{"compound": "diamond-cubic Ge", "space_group": "Fd-3m, #227", "system": "pair made of a bismuth substitutional and a sulfur substitutional, at the measured lattice, charge -1, atom: Bi with 4 Ge at 2.71 to 3.17 Å and 1 S at 3.19 Å, part of the defect", "method": "PBEsol ΔSCF on r2SCAN geometries", "remark": "such values missed their lab check, which had only other elements; one k-point can split like atoms by about 0.3 eV; the frozen core may make Bi's shifts too large; less sure, as charge may have moved towards the hole", "Bi 4f core-level shift with respect to Bi_Ge in the +1 charge state [eV]": -0.89}